When HfTa₃Rh₄ (Cm, monoclinic) ((001)-plane biaxial strain: +1.6%, cell clamped out of plane) is calculated with PBEsol, the density of electronic states g(E) within roughly 0.2 eV on either side of the Fermi level is 0.820 states/eV per atom, the E_strained − E_unstrained is 12.87 meV/atom and the mean in-plane normal stress in the tension-positive convention is 7.726 GPa.

We ran rMS-RPBEl on phenacite-type Ge₃N₄ ((101̄0)-plane biaxial strain: -3%) and found that its theoretical smallest valence-to-conduction band gap at the same k-point is 2.621 eV.

When Pt₄Al₇Sn (P4̄3m, cubic) is calculated with PET-OMAD-S (machine-learned potential), the mean atomic volume is 17.7 A^3/atom.

We ran HISS on Si₅C₃Ge₂ (I4̄m2, tetragonal) ((001)-plane biaxial strain: +1.6%) (remark: doubtful) and found that its E_strained − E_unstrained is 6.881 meV/atom.